Computed values

## tetragonal GaIrNiHf (I4̄m2, no. 119)
DFT-r2SCAN results
minimum Hf–Ir interatomic distance: 2.71 Å
minimum Hf–Ni interatomic distance: 2.71 Å
minimum Ni–Ga interatomic distance: 2.71 Å

## BaAu6In4 (P-6)
DFT-r2SCAN results
colour parameter L*: 85
CIE a*: 2
CIELAB b*: 3
CIELAB chroma: 4

## cubic SnAgLa₂ (Fm3̄m, no. 225)
DFT-r2SCAN results
number of electrons in occupied 5d states per La atom: 2.2
occupied La 5d band centre relative to E_F: -1.94 eV
number of electrons in occupied 4f states per La atom: 0.1
occupied La 4f band centre relative to E_F: -1.53 eV
number of electrons in occupied 4d states per Ag atom: 9.8
occupied Ag 4d band centre relative to E_F: -5.02 eV

## tetragonal RuLaAsO (P4/nmm, no. 129)
DFT-r2SCAN results
density of states at the Fermi energy: 0.21 per eV per atom

## orthorhombic Zn₃PdBa₄ (Pmm2, no. 25)
DFT-r2SCAN results
average QTAIM charge of Ba: 1.02 e
average QTAIM charge of Pd: -1.40 e
average QTAIM charge of Zn: -0.90 e

## monoclinic Cs₃PuP₂O₈ (C2/m, no. 12)
r2SCAN+U results
depth of the other spin channel's band edge below the valence band maximum: 2.08 eV
opposite-spin conduction band edge above the CBM: 1.38 eV

## orthorhombic AuAgCa₂ (Amm2, no. 38)
DFT-r2SCAN results
volume-specific absorption cross-section σ_abs/V of a small sphere in H₂O (400–700 nm): 37 μm²/μm³
volume-specific absorption cross-section σ_abs/V of a small sphere in H₂O (700–1350 nm): 6.7 μm²/μm³

## triclinic Fe₁₀O₉F₁₁ (P1, no. 1)
r2SCAN+U shifted to the HSE06 gap results
n(0): 2.02
optical dielectric constant: 4.07
refractive index at a wavelength of 589 nm: 2.12
birefringence in the long-wavelength limit: 0.191
Δn at 589 nm: 0.188
photon energy hν at the 1 per micron onset of direct absorption: 1.74 eV

## NiBi3 (Im-3)
r2SCAN+rVV10 results
absolute value of eQV_zz/h at the bismuth nucleus: 268 MHz
highest pure quadrupole resonance frequency of bismuth: 43.6 MHz

## Ni6SiS2 (I4mm)
DFT-r2SCAN results
maximum ρλ over the transport axes: 140 ×10⁻¹⁶ Ω m²

## CaCo2F6 (P-31m)
DFT-HSE06 results
largest unsigned sphere-projected magnetic moment among cobalt sites: 2.66 μB

## monoclinic C₁₆H₁₆O₂ (P2₁/c, no. 14)
r2SCAN+rVV10 results
average atomic basin volume of carbon from Bader analysis: 9.8 Å3
average atomic basin volume of hydrogen from Bader analysis: 6.3 Å3
average atomic basin volume of oxygen from Bader analysis: 17.7 Å3

## trigonal CoKSbF₆ (P3, no. 143)
r2SCAN+U shifted to the HSE06 gap results
ordinary refractive index at 589 nm: 1.65
refractive index at 589 nm for light polarized along c: 1.56

## monoclinic Bi₂LaNa₃S₆ (C2/m, no. 12)
DFT-r2SCAN results
dE_g/dP: 9.8 meV/GPa
computed hydrostatic deformation potential of the gap (dE_g/dlnV): -0.41 eV
computed direct-gap volume deformation potential a_V: -1.03 eV
bulk modulus B: 42.1 GPa

## C10H11N3O2 (P-1)
r2SCAN+rVV10 results
electron m* at 7° relative to the a axis: 5.7 mₑ
electron effective mass in a direction tilted 18 degrees from the c axis: 16 mₑ

## cubic SnY₃B (Pm3̄m, no. 221)
DFT-r2SCAN results
ΔH_f: -0.60 eV/atom